Computed values

When a C vacancy near the interface of nitrided SiO2 on the polar faces of 4H-SiC (0.8 Å into the 4H-SiC from interface 2, the C face, (000-1), of 4H-SiC against nitrided SiO2, at a site bonded to 1 O + 3 Si) is calculated with hybrid DFT (HSE06) (remark: one site in one model; one charge is only metastable; this method missed its lab check), the transition level above valence band of amorphous SiO2 (-1/-2) is 5.70 eV and the transition level below conduction band of amorphous SiO2 (-1/-2) is 1.77 eV.

We ran hybrid DFT (HSE06) on O vacancy close to the Ge(001)/SiO2 interface (0.7 Å into the amorphous SiO2 from interface 2, at a site bonded to 1 Ge + 1 Si) (remark: one site in one model; one charge is only metastable; this method missed its lab check) and found that its transition level above valence band of amorphous SiO2 (+2/0) is 2.76 eV, its transition level below conduction band of amorphous SiO2 (+2/0) is 4.71 eV, its transition level above valence band of Ge (+1/0) is -1.66 eV, its transition level below conduction band of Ge (+1/0) is 2.32 eV, its transition level above valence band of amorphous SiO2 (+1/0) is 2.09 eV and its transition level below conduction band of amorphous SiO2 (+1/0) is 5.38 eV.